Computed values

r²SCAN run on RuRh₄Co₅ (space group #123) finished: lowest optical phonon frequency at Γ (imaginary shown as negative) = 81.01 1/cm
GGA-PBEsol run on MgHfIrAl (space group #216) finished: lowest optical phonon frequency at Γ (imaginary shown as negative) = 139.2 1/cm, mean high-frequency relative permittivity = 18.03, long-wavelength refractive index n∞ averaged over polarisation directions = 4.246, refractive index difference ne − no = 0.000
EAM (force field) run on Zr₄PdPt (space group #123) finished: lowest optical phonon frequency at Γ (imaginary shown as negative) = 67.15 1/cm
PET-OMat-S (machine-learned potential) run on CsLaIn₂Br₆ (space group #146) finished: lowest optical phonon frequency at Γ (imaginary shown as negative) = 27.17 1/cm
PET-OMat-S (machine-learned potential) run on Zr₂Pd₄ZnAl (space group #164) finished: lowest optical phonon frequency at Γ (imaginary shown as negative) = 73.35 1/cm
r²SCAN run on MgMnPt₄Au₂N₂ (space group #139) (remark: not the ground state) finished: lowest optical phonon frequency at Γ (imaginary shown as negative) = 30.04 1/cm
HSE06 run on CaAuLiGe₂ (space group #119) finished: lowest optical phonon frequency at Γ (imaginary shown as negative) = 73.88 1/cm
GGA-PBEsol run on Co₂PtNiAlSi (space group #24), biaxial ε∥ = -0.5%, (100) plane finished: lowest optical phonon frequency at Γ (imaginary shown as negative) = 87.61 1/cm
r²SCAN run on Hf₂TaInC (space group #123) finished: lowest optical phonon frequency at Γ (imaginary shown as negative) = 74.10 1/cm
r²SCAN run on Ca2AlNbO6 (space group I4/m), on the lattice of Sr2AlNbO6 finished: lowest optical phonon frequency at Γ (imaginary shown as negative) = -102.6 1/cm
r²SCAN run on Fe₅S₄ (space group #87) finished: lowest optical phonon frequency at Γ (imaginary shown as negative) = 107.3 1/cm
GGA-PBEsol run on Ga₂Al₃PAs₄ (space group #160) finished: lowest optical phonon frequency at Γ (imaginary shown as negative) = 48.77 1/cm